DFT results

Calculations on a Ga atom (with a share of the trapped electrons; neighbours O at 1.90, 1.91 and 1.96 Å; nearest metal Zn at 2.43 Å; 1.75 Å from the defect) at an O vacancy holding one H (charge -1; as H on metal; the missing O was bonded to 2 Ga and 1 Zn; nearest metals Zn at 1.2 Å, Ga at 1.8 Å, Ga at 2.2 Å, Zn at 3.1 Å and Zn at 3.6 Å) in In-Ga-Zn oxide (amorphous, 1:3:2 metal atomic ratio) with LAK on r²SCAN geometries (remark: such values missed their lab check; a learned potential made the glass; metals trap two of the electrons, and in HSE06 such forms are almost never as stable as charge +1; includes a lasting rearrangement of the glass) yield a quadrupole coupling C_Q of ⁷¹Ga of -30.6 MHz and a field-gradient asymmetry η of 0.44.
Calculations on an O atom (bonded to 1 In and 2 Ga; 3.36 Å from the defect) at interstitial H (charge -1; as H on metal; nearest metals Ga at 1.7 Å, Ga at 2.0 Å, Zn at 2.9 Å, Ga at 2.9 Å and Ga at 3.4 Å) in a-InGaZnO4 at a low density of 5.53 g/cm³ with HSE06 on r²SCAN geometries (remark: such values missed their lab check; a learned potential made the glass; usually not the lowest form at this charge; includes a lasting rearrangement of the glass) yield a quadrupole coupling C_Q of ¹⁷O of 4.80 MHz.
Calculations on gaseous Sn(tBu)(NMe2)2⁺ (singlet, cation of: (tert-butyl)bis(dimethylamido)tin) with ωB97X-D3(BJ) yield a Hirshfeld charge on the Sn atom of 0.74 e, a Hirshfeld charge on the tert-butyl ligand of 0.20 e and a Hirshfeld charge on each dimethylamido ligand of 0.03 e.
With ωB97M-V//ωB97X-D3(BJ), we obtain for the gas-phase dissociation ZnMe(StBu)⁻ → Zn(StBu) + CH3⁻ (remark: not checked against measurements) a dissociation energy at 0 K of 3.10 eV.
Calculations on BaCu6As2 (barium copper arsenide) (space group P4/mmm) (r2SCAN structure) with r2SCAN yield a product ρλ of resistivity and mean free path (constant mean free path, along a) of 14.9 ×10⁻¹⁶ Ω m², a product ρλ of resistivity and mean free path (constant mean free path, along c) of 24.7 ×10⁻¹⁶ Ω m² and a product ρλ of resistivity and mean free path (constant mean free path, from the conductivity's mean over directions) of 17.2 ×10⁻¹⁶ Ω m².
Calculations on the reaction Pb (adatom) + Si (top layer) → Pb (top layer) + Si (adatom) (an adatom's exchange into the top layer) on clean Si(001)-(2×1) under −3.0% biaxial strain (2.22 nm² cell) with RPBE//r²SCAN+rVV10 (remark: not checked against measurements; a structure isn't fully relaxed) yield an activation barrier of 1.37 eV and a reverse barrier of 0.89 eV.
With LDA, we obtain for wurtzite AlN with 4.17% B on the cation sublattice ((0001) film at -3% biaxial strain, one quasi-random Al46B2N48 cell, single domain) (remark: not checked against measurements) a piezoelectric constant e33 of 1.08 C/m², a piezoelectric constant e31 of -0.81 C/m², a piezoelectric constant e15 of -0.57 C/m² and a piezoelectric constant e31,f of a clamped film of -1.09 C/m².
Calculations on a neutral Mg atom interacting with a neutral Cr atom in vacuum (lowest electronic state found, positive if the Cr end is positive) with scalar-relativistic r²SCAN yield a dipole moment (0.15 Å apart) of -0.11 D, a dipole moment (0.2 Å apart) of 0.69 D, a dipole moment (0.25 Å apart) of 1.09 D, a dipole moment (0.3 Å apart) of 0.88 D, a dipole moment (0.35 Å apart) of 4.43 D and a dipole moment (0.4 Å apart) of 4.34 D.
Calculations on a neutral Mo atom interacting with a neutral Te atom in vacuum (lowest electronic state found, classical scattering by the repulsive part of the potential, by centre-of-mass energy) with scalar-relativistic LDA (remark: not checked against measurements) yield a momentum-transfer cross section (at 100 eV) of 5.46 Å², a momentum-transfer cross section (at 300 eV) of 3.46 Å², a momentum-transfer cross section (at 1000 eV) of 1.90 Å² and a momentum-transfer cross section (at 3000 eV) of 1.03 Å².
With TASK, we obtain for interstitial H near the interface of Si4O5N2 on Si(001) (0.4 Å into the Si from interface 2, bonded to 1 Si at charge +1, bonded to 1 Si at charge -1) (remark: one site in one model; the same calculation in HSE06 missed its lab check) a transition level above valence band of Si (+1/0) of 0.28 eV and a transition level above valence band of Si (0/-1) of 0.91 eV.
With HSE06, we obtain for a Sb-on-Zr substitution in monoclinic zirconium oxide (charge 0, spin 1/2, about C1 symmetry, nucleus: Sb with 6 O at 2.01 to 2.30 Å, part of the defect and with the most spin) (remark: this charge is never the stable one; the isotropic part lacks core polarization) an isotropic ¹²¹Sb hyperfine coupling a of 16103 MHz and an axial ¹²¹Sb hyperfine coupling b (A∥ = a + 2b) of 78.5 MHz.
With harmonic transition-state theory on RPBE//rev-vdW-DF2, we obtain for the reaction Ir(MeCp)(chd)* → Ir(cyclo[CH2CHCHCHCHCH])(MeCp)* + H* on Ir(111) precovered with 5.6 NH per nm² (1.61 nm² cell, chd: 1,3-cyclohexadiene) (remark: the layer has a lower arrangement that the search missed; the search may have missed a lower arrangement of the layer; may be too fast, as any rise to the separated fragments isn't counted) a log10 of the reaction probability per collision from the gas (300 °C, if the layer doesn't block it) of -22.0.